Calculated properties

1. Zr4N3 [C2/m], interstitial helium (He_{i}): r2SCAN binding energy Eb of one inserted He atom -2.76 eV, relaxation volume of one He interstitial 4.9 Å3, change in total magnetic moment of the cell on adding one He atom 0.00 Bohr magnetons
2. BaBi2 [P21/m]: r2SCAN+rVV10 D_calc 8.22 g/cm³, signed distance to the hull of all other phases (positive above) -19 meV/atom, E_coh 3.26 eV atom⁻¹, N(EF) 0.12 per eV per atom